Cd3BeS4 [Pmn21] by r²SCAN+rVV10, with faces that a learned potential relaxed and DFT didn't => formation energy of a 5 nm particle, from slabs that a learned potential relaxed and DFT didn't -0.763 eV per atom